Computed values

HSE06 gives one H bound in an O vacancy of amorphous InGaSnZnO (atomic ratio In:Ga:Sn:Zn = 2:1:1:2) (remark: a learned potential made the glass; not checked against measurements) a standard deviation over sites of the reaction energy per H of filling the vacancy from H2 gas (charge 0 when empty and +1 when filled, Fermi level at the conduction band minimum) of 0.31 eV and a standard deviation over sites of the reaction energy per H of filling the vacancy from H2 gas (charge +2 when empty and +1 when filled, Fermi level at the conduction band minimum) of 0.52 eV.
HISS gives a V_O+2H complex in a-GaZnO (Ga:Zn = 1:5) (remark: a learned potential made the glass; not checked against measurements) a standard deviation over sites of the reaction energy per H of filling the vacancy from H2 gas (charge 0 when empty and 0 when filled, Fermi level at the conduction band minimum) of 0.26 eV and a standard deviation over sites of the reaction energy per H of filling the vacancy from H2 gas (charge +2 when empty and 0 when filled, Fermi level at the conduction band minimum) of 0.37 eV.